Simulation summary

## BaNi₄Si₁₂ (barium nickel silicide) (space group Im-3)
r2SCAN results
mean Bader basin volume V_Bader of Ba: 21.6 Å3
mean Bader basin volume V_Bader of Ni: 14.3 Å3
mean Bader basin volume V_Bader of Si: 15.9 Å3

## Cu-Hf-In compound Cu₂HfIn (space group P6₃/mmc)
r2SCAN results
mean Bader basin volume V_Bader of Cu: 15.4 Å3
mean Bader basin volume V_Bader of Hf: 15.0 Å3
mean Bader basin volume V_Bader of In: 19.7 Å3